Simulation summary

HSE06-D3(BJ)//r2SCAN+rVV10 gives the reaction B-O-H* + HfCl4 → B-O-HfCl3* + HCl (next cycle's ligand exchange; following O-H* + BCl3 → O-BCl2* + HCl and then O-BCl2* + H2O → O-BCl(OH)* + HCl and then O-BCl(OH)* + H2O → O-B(OH)2* + HCl; the grafted B is bonded to one O of the surface) on α-cristobalite SiO2(101) with single silanols (one OH per surface Si) at 4.9 per nm² (1.63 nm² supercell) (remark: r2SCAN+rVV10 missed its lab check on barriers) a ΔE‡ (from the adsorbed state) of 0.76 eV, a relative energy of the transition state (zero = separated reactants) of -0.36 eV, an activation energy of the reverse reaction starting from the adsorbed products of 0.30 eV and a ΔE‡_overall, largest rise from any state to a subsequent one, desorption step included of 0.96 eV.
r2SCAN+rVV10 predicts that the reaction Mo(MeCp)(CO)2(NO) → Mo(MeCp)(CO)(NO)* + CO (Mo(MeCp)(CO)2(NO) = dicarbonyl(methylcyclopentadienyl)(nitrosyl)molybdenum) on β-Si3N4(0001) with 6.0 OH and 6.0 NH per nm² (1.50 nm² cell) (remark: this method missed its lab check on barriers; a lower path may exist; the slab has a lower form) has a barrier height measured from the adsorbed state of 1.64 eV and a ΔE_TS (vs. separated reactants) of 0.82 eV.
rev-vdW-DF2//r2SCAN+rVV10 predicts that the reaction BuNH2 → C4H10N* + H* (by N-H scission; BuNH2 = butylamine) on a-Al2O3 with an OH site density of 7.2 sites/nm² (surface cell area 1.11 nm²) (remark: r2SCAN+rVV10 missed its lab check on barriers; one patch of a glass that a learned potential made; the slab has a lower form) has a barrier height measured from the adsorbed state of 1.30 eV and a ΔE_TS (vs. separated reactants) of -0.27 eV.
r2SCAN+rVV10 predicts that the etch step CCl4(g) → CCl3 (on 2 Ru) + Cl (on 3 Ru), where the CCl3 is held only through its Cl, with no bond from its C to the surface (CCl4 breaking its C-Cl bond) on bare Ru(0001) (1.01 nm² cell) (remark: not checked against measurements; no saddle was found; the barrier from the intact adsorbed state is unknown) has an E_TS − E_IS of 0.00 eV.
r2SCAN+rVV10 gives the etch step H(g) → H (on its neighbour Si), with the surface's Si-Si parted (the first reaction of H• near the Si-Si back bond of (*Si)2(*SiCl)SiCl) on (2×1) Si(100) with Cl on every dimer atom, one each (1.18 nm² supercell) (remark: this method missed its lab check on barriers; a lower path may exist; another bond may react more easily; semilocal DFT tends to lower or remove radicals' barriers; the saddle may be that of another motion) a barrier height measured from the adsorbed state of 0.02 eV, an apparent activation barrier relative to the separated reactants of -0.05 eV, a backward reaction barrier of 0.96 eV and a largest cumulative energy rise between any state and a later one on the reaction pathway of 0.02 eV.
r2SCAN+rVV10 gives the reaction MoCp2H2 → MoH2(C5H5)* + C5H5* (MoCp2H2 = bis(cyclopentadienyl)dihydridomolybdenum) at a full inhibitor layer of aniline (bound by aniline → C6H6N* + ½ H2; 4.5 per nm²) on bare TiN(100) (1.78 nm² cell) (remark: not checked against measurements; from a constrained structure, not a true saddle; its electronic state is in doubt; the inhibitors move aside, over an unknown barrier) a barrier height measured from the adsorbed state of 4.53 eV.
rev-vdW-DF2//r2SCAN+rVV10 gives the reaction C6H11O* + H* → C6H12O at a full inhibitor layer of 3-hexyne (bound by hexyne + H* → C6H11*; 2.8 per nm²) on Cu2O(100) slab with 5.6 bridge-bonded OH per nm² (native Cu oxide model) (surface cell area 1.43 nm²) (remark: r2SCAN+rVV10 missed its lab check on layers' densities and losses) an activation energy (E_act) of 1.42 eV, an energy of reaction to the adsorbed products of 1.40 eV, a ΔE_rxn to the separated products of 2.62 eV and an energy of desorption of the volatile product of 1.22 eV.
ωB97M-V//r2SCAN+rVV10 predicts that the reaction O-H* + Hf(MeCp)2Me(OMe) → O-Hf(MeCp)2Me* + MeOH (first ligand exchange) on hydroxylated monoclinic-phase HfO2 (-111), OH site density 2.3 per nm² terminal plus 2.3 per nm² bridging (1.31 nm² supercell) (remark: r2SCAN+rVV10 missed its lab check on barriers; a lower path may exist) has a ΔE‡ (from the adsorbed state) of 0.62 eV, a relative energy of the transition state (zero = separated reactants) of -1.06 eV, a barrier for the back reaction out of an intermediate of 0.40 eV and a ΔE‡_overall, largest rise from any state to a subsequent one, desorption step included of 0.65 eV.
r2SCAN+rVV10 predicts that the reaction SiH2(g) + Cl* → SiH2Cl* (insertion in a surface bond) at a surface Ge atom next to Ge on (2×1) phase of Cl-covered Si(001) (2.36 nm² supercell) (remark: not checked against measurements; a lower path may exist) has a ΔE‡ (from the adsorbed state) of 0.02 eV and a backward reaction barrier of 1.47 eV.
ωB97M-V//r2SCAN+rVV10 gives the reaction O-H* + O-TiCl3* → (O)2TiCl2* + HCl (later ligand exchange; following O-H* + TiCl4 → O-TiCl3* + HCl; the grafted Ti is bonded to one O and one OH of the surface) on hydroxylated anatase TiO2(001) (4.7 terminal OH nm⁻²) (1.28 nm² supercell) (remark: r2SCAN+rVV10 missed its lab check on barriers) a forward reaction barrier, E_a,fwd of 0.69 eV, an activation energy of the reverse reaction starting from the adsorbed products of 0.55 eV and a ΔE‡_overall, largest rise from any state to a subsequent one, desorption step included of 0.69 eV.
r2SCAN+rVV10 gives the ligand transfer F* + Si(CH3)4 → CH3* + SiF(CH3)3, which hands CH3 to a top Al atom (originally bonded to 5 F) on alpha-AlF3 (01-12), 5-fold coordinated site (1.92 nm² supercell) (remark: this method missed its lab check on barriers) a barrier height measured from the adsorbed state of 1.27 eV, an apparent activation barrier relative to the separated reactants of 0.33 eV, an E_a,rev (from the adsorbed products) of 0.93 eV and a max_(i<j) (E_j − E_i) along the reaction path, including desorption of 2.14 eV.
rev-vdW-DF2//r2SCAN+rVV10 gives the etch step *Au + *Br → AuBr(g) (the Au is an adatom, and takes Br from the terrace) on Au(111) with 0.9 Br/nm² on the terrace (1.16 nm² supercell) (remark: not checked against measurements; a higher saddle may lie on the way; another form of the site takes a further ligand with no barrier; the saddle may be that of another motion) a ΔE‡ of -0.01 eV, an E_a,rev (from the adsorbed products) of 0.24 eV and a max_(i<j) (E_j − E_i) along the reaction path, including desorption of 2.33 eV.